Computed values

formula  symmetry  case  functional  remark  result
tetragonal KRbBrI  P4/mmm, tetragonal  -  HSE06  -  computed maximum bandgap in the neighbourhood of the Fermi energy 5.137 eV; computed occupied-unoccupied gap 5.137 eV
(101̄0)-oriented hexagonal Sc₂GeN surface  P6₃/mmc, hexagonal  13.9 Å thick  HSE06  -  computed E_g 0.00 eV
hexagonal Rh₆BaGe₄  P6̄m2, hexagonal  Nᵢ×, periodic cell with 33 atoms  r2SCAN  -  DOS within ~0.4 eV of E_F 0.385 states/eV per atom
orthorhombic ZnBeS₂  Pna2₁, orthorhombic  -  r2SCAN  -  computed maximum bandgap in the neighbourhood of the Fermi energy 4.027 eV; computed occupied-unoccupied gap 4.027 eV
trigonal HfRb₂F₆  P3̄m1, trigonal  -  LDA  doubtful: it includes the strain energy of another functional's geometry  formation enthalpy -3.80 eV atom⁻¹
orthorhombic AuNa₂RbO₂  Pnnm, orthorhombic  Ca_Na, 1 in every 16 substituted  r2SCAN+rVV10  doubtful  total magnetic moment per cell 0.000 μB; highest spin moment of any atom 0.000 μB
Hf4SiN3  P63/mmc  neutral Si interstitial, 48-atom cell  r2SCAN  -  largest displacement of a host atom 1.358 Å
Co₇Ta₆ mu phase  -  -  r2SCAN  -  lattice constant a 4.825 Å; lattice parameter c 25.94 Å
(101̄0)-oriented rhombohedral IrF₃ surface  R3̄c, rhombohedral  4.3 Å thick  HSEsol  -  computed E_g 0.00 eV
(112̄0)-oriented rhombohedral In₂Cd₂O₅ surface  R3m, rhombohedral  5.3 Å thick  r2SCAN  -  ionisation energy 5.55 eV
cubic CoMnNbHf  F4̄3m, cubic  -  r2SCAN  -  formation enthalpy -0.13 eV atom⁻¹
hexagonal Al₂Fe₆B  P6̄2m, hexagonal  -  PBEsol+DMFT  -  largest long-lived d-shell local moment in the paramagnetic state 1.736 μB; largest instantaneous d-shell magnetic moment 2.271 μB
TiCuAl6  Cmmm  neutral Ti vacancy, 32-atom cell  r2SCAN  -  DOS within ~0.4 eV of E_F 0.376 states/eV per atom
orthorhombic Nb₂TaTi₃GeSi₂  Amm2, orthorhombic  -  PET-MAD-S 1.6 (machine-learned potential)  -  G_H 87.77 GPa; polycrystalline Young's modulus (Hill) 223.3 GPa; highest Gamma-point phonon wavenumber of the calculated cell 415.7 cm-1; E_mix (ref. Ti₃Nb₃GeSi₂ and Ti₃Ta₃GeSi₂, both P6̄2m) 1.081 meV per atom; VRH Poisson's ratio 0.272; isotropic aggregate V_P 6.165 km/s
monoclinic Sn₅Ge₅Si₂  Pm, monoclinic  In_Ge (next to 1 Ge and 3 Sn), 1 in every 10 substituted  PBEsol  -  ΔE_sub 0.53 eV
(112̄0)-oriented trigonal NiCo₂VSi₅ surface  P3m1, trigonal  5.6 Å thick  r2SCAN  doubtful: the cells may differ in a second way, such as a distortion that only some of them made, so their differences needn't come from the stated change  γ_surf 2.10 J m-2